Calculated properties

LAK on r2SCAN geometries gives a metal with a share of the trapped electrons at interstitial H (charge -1; with two electrons trapped on metals) in amorphous mixed oxide of indium, gallium and zinc in the atomic proportions 5:1:3 (remark: such values missed their lab check; a learned potential made the glass; most sites may ionize in a larger cell; most sites include a lasting rearrangement of the glass; most sites are probably less stable than at charge +1) a zinc-67 quadrupolar coupling magnitude C_Q averaged across 5 sites where the atom is zinc of 21.3 MHz, a min abs(C_Q) of ⁶⁷Zn over 5 sites where the atom is Zn of 18.4 MHz, a 5-site maximum of the magnitude of C_Q = eQV_zz/h for Zn-67 where the atom in question is Zn of 23.4 MHz and a 1σ width of the distribution of zinc-67 quadrupolar coupling (C_Q) magnitudes over 5 Zn sites of 2.5 MHz.
HSE06 on r2SCAN geometries predicts that the metal atom (of those within 4 Å) whose 1s level changes most at an O vacancy (charge +2) in amorphous InGaZnO4 of low density (5.53 g/cm³) (remark: such values missed their lab check; a learned potential made the glass; some sites include a lasting rearrangement of the glass) has a zinc-67 quadrupolar coupling magnitude C_Q averaged across 8 sites where the atom is zinc of 44.5 MHz, a min abs(C_Q) of ⁶⁷Zn over 8 sites where the atom is Zn of 24.7 MHz, a 8-site maximum of the magnitude of C_Q = eQV_zz/h for Zn-67 where the atom in question is Zn of 54.6 MHz, a 1σ width of the distribution of zinc-67 quadrupolar coupling (C_Q) magnitudes over 8 Zn sites of 10.6 MHz, an arithmetic mean of the unsigned ⁷¹Ga quadrupole couplings C_Q (eQV_zz/h) at 10 such gallium sites of 35.0 MHz and a minimum magnitude of C_Q(⁷¹Ga) over 10 such Ga sites of 10.1 MHz.